Ge₄SSe₃ (P1̄), interstitial Co, ordered alloy
functional: r2SCAN+rVV10
Q_Bader(Co), q = +1: 0.40 e
Q_Bader(Co), q = 0: 0.25 e
Q_Bader(Co), q = -1: 0.11 e

bare monoclinic HfO2(-111), Si atom (in C4H13N2Si; bonded to H and 2 N, and to O of the surface) of the adsorbed product of the step SiH(NMe2)3 → SiH(NMe2)2* + NMe2*, coverage 0.76 per nm²
functional: PBEsol ΔSCF on r2SCAN+rVV10 geometries
remark: its lab check passed, but had no case like this; the product may have lower forms
binding energy Eb of the silicon 2p3/2 level with respect to the vacuum level of the surface without adsorbates (calibrated to one measured line): 107.40 eV

amorphous In-Ga-O with In:Ga = 1:2, O atom (bonded to 1 In and 2 Ga at 1.82 to 2.19 Å), defect-free, melt-quenched sample 7
functional: r2SCAN
remark: such values missed their lab check; a learned potential made the glass
¹⁷O C_Q: 5.00 MHz
η (EFG): 0.74

zircon-type hafnium(IV) silicate, F substituting for O neighboring Ti substituting for Hf, charge -1, spin 1, about Cs symmetry, nucleus: O with 1 Si at 1.61 Å, 1 Hf at 2.13 Å and 1 Ti at 2.26 Å, 2.26 Å from the atom with the most spin
functional: r2SCAN on HSE06 geometries
remark: in a test radical the isotropic part was over 25% off the all-electron value
isotropic hyperfine interaction with the oxygen-17 nucleus: 1.72 MHz
anisotropic ¹⁷O hyperfine coupling constant b (A∥ = a + 2b): 0.18 MHz

amorphous indium gallium zinc oxide (In:Ga:Zn = 2:1:2 in atomic ratio) with interstitial fluorine, site-averaged
functional: HISS + transition-state theory with r2SCAN prefactors
remark: a learned potential made the glass; not checked against measurements; a lower hop is often missed; one hop doesn't show how mobile it is
log10(rate/s⁻¹) of the lowest-barrier F hop to a new site, q = -1, T = 100 °C: 2.3
log10(rate/s⁻¹) of the lowest-barrier F hop to a new site, q = -1, T = 250 °C: 5.4
log10(rate/s⁻¹) of the lowest-barrier F hop to a new site, q = -1, T = 400 °C: 7.1

Si₂H₆* → 2 SiH₃* over Ni–Si-terminated NiSi(111) bearing 2.6 PF₃ per nm², A = 1.16 nm²
functional: harmonic transition-state theory on rev-vdW-DF2
remark: this method missed its lab check on clean surfaces' barriers; the surface itself rearranges; the layer rearranges into a higher form than its reference, and a lower one may exist
base-10 logarithm of the forward reaction rate constant in s⁻¹ at 200 °C: 4.7
base-10 logarithm of the forward reaction rate constant in s⁻¹ at 300 °C: 5.8
base-10 logarithm of the forward reaction rate constant in s⁻¹ at 400 °C: 6.6
log10 of the reverse rate coefficient in s⁻¹ per surface site at 300 °C, for unit coverages of the reacting species: -5.8

C substituting for Al near the a-Al₂O₃/a-InGaZnO₄ interface, layer: amorphous Al₂O₃, distance from interface 2: 0.1 Å, bonded atoms: 4 O
functional: TASK
remark: one site in one model; shallow levels aren't counted; includes a wider rearrangement of the stack
stable defect charge from VBM to CBM of amorphous InGaZnO₄: 1 e

AlH(CH₃) adsorbed on a RuAl(100) slab, Al-terminated and precovered with 2.5 EtCp per nm², A = 1.61 nm²
functional: RPBE//rev-vdW-DF2
remark: the same calculation in rev-vdW-DF2 missed its lab check on clean surfaces; the layer rearranges into a higher form than its reference, and a lower one may exist; the search may have missed a lower arrangement of the layer
E_form (ref. Al(s), CH₄(g)): 1.27 eV

β-Si₃N₄(0001) slab terminated by 6.0 NH₂ and 6.0 NH per square nanometer of surface, C atom (in C6H14O3V; bonded to H, O and 2 C; one of 2 alike) of the adsorbed product of the step N-H* + VO(OiPr)3 → N-VO(OiPr)2* + iPrOH, θ = 0.67 nm⁻²
functional: PBEsol ΔSCF on r2SCAN+rVV10 geometries
remark: its lab check passed, but had no case like this; the product may have lower forms
binding energy Eb of the carbon 1s level with respect to the vacuum level of the surface without adsorbates (calibrated to one measured line): 290.72 eV

initially bare Al(110), then modified (added Br: 1.1 per nm²), recoil ejection of Br from the surface, kick along the outward normal to the Br atom, which has 1 Br-Al bond to the surface and is outermost, 0.90 nm² cell at 0 K, one trajectory after a recoil of 3.392 eV, the departing fragment being the kicked atoms with any ligands that hung on them, less any that have broken away
functional: r2SCAN molecular dynamics
Δz(t = 21.43 fs) of the outgoing fragment: 0.58 Å
Δz(t = 40.32 fs) of the outgoing fragment: 1.02 Å
Δz(t = 67.59 fs) of the outgoing fragment: 1.51 Å
Δz(t = 121.31 fs) of the outgoing fragment: 2.01 Å
Δz(t = 156.3 fs) of the outgoing fragment: 2.50 Å
Δz(t = 210.84 fs) of the outgoing fragment: 3.01 Å

gaseous Mo(C2Me2)(CO)5, name: (2-butyne)pentacarbonylmolybdenum
functional: binary-encounter-Bethe (BEB) theory on G0W0 levels//ωB97X-D3(BJ)
remark: not checked against measurements
total ionization cross section at an incident electron energy of 50 eV: 29.3 Å²
total ionization cross section at an incident electron energy of 70 eV: 31.6 Å²
total ionization cross section at an incident electron energy of 100 eV: 31.4 Å²
total ionization cross section at an incident electron energy of 200 eV: 25.8 Å²
total ionization cross section at an incident electron energy of 500 eV: 15.6 Å²
total ionization cross section at an incident electron energy of 1000 eV: 9.55 Å²

amorphous In-Zn-O with In:Zn = 1:5, O atom (bonded to 2 In and 1 Zn; to 3 In and 1 Zn without the defect; 3.02 Å from the defect) at an O vacancy (charge 0; the missing O was bonded to 1 In and 3 Zn; nearest metals Zn at 1.6 Å, Zn at 2.1 Å, Zn at 2.3 Å, In at 2.6 Å and Zn at 3.3 Å)
functional: HSE06 on r2SCAN geometries
remark: such values missed their lab check; a learned potential made the glass
¹⁷O C_Q: 4.08 MHz

4H-SiC (P63mc) with Se on 2.78% of the Si sites (1.3×10²¹ cm⁻³), periodic array of neutral dopants, site beside 4 C (quasi-cubic), at the undoped r2SCAN lattice, site symmetry 3m, no spin-orbit coupling
functional: TASK on r2SCAN geometries
remark: not checked against measurements; another form is close in energy, and other methods may prefer it
ΔE_VBM (doped minus undoped, host cores aligned): -0.049 eV
retained spectral weight at the valence band maximum (VBM): 98 %
proportion of the VBM wavefunction residing on Se: 0.5 %
ΔEC on doping (host-core aligned): -0.122 eV
Bloch spectral weight of the CB edge: 86 %
projection of the CBM state onto Se: 16 %

reaction of the SiGe model cluster SiH₃-GeH₃ with HF₂⁻ and NH₄⁺ in water that breaks the Si–Ge bond, extra explicit H2O: 3, etchant: 1 mol/L, preassociated, mechanism: associative
functional: LC-ωPBE-D3(BJ)/SMD//B3LYP-D4
remark: this method missed its lab check; the change with temperature is unreliable; rough, as its top isn't a saddle; ωB97M-V's barriers for Ge and SiGe are far above those from measured etch rates
log10 of the pseudo-first-order Eyring rate constant per bond in s⁻¹ at 80 °C and 1 mol/L preassociated etchant: -3.5

initially bare GaAs(110), after adsorbing 5.9 Br per nm², reaction 1/2 Br2(g) → Br(surface), 1.35 nm² cell
functional: rev-vdW-DF2//r2SCAN+rVV10
remark: r2SCAN+rVV10 missed its lab check on metals; a rebuilt layer, which a real surface needn't reach
mean reaction energy between zero coverage and this coverage: -1.56 eV
incremental reaction energy, averaged from 4.4 per nm² up to this coverage: -1.71 eV

adsorbate-free Ag(111), C atom (in C2H5Zn; bonded to 2 H, C and Zn) of the adsorbed product of the step ZnEt2 → ZnEt* + Et*, θ = 0.87 nm⁻²
functional: PBEsol ΔSCF on r2SCAN+rVV10 geometries
remark: its lab check passed, but had no case like this; the product may have lower forms
C 1s binding energy (referenced to the Fermi level, calibrated to one measured line): 283.38 eV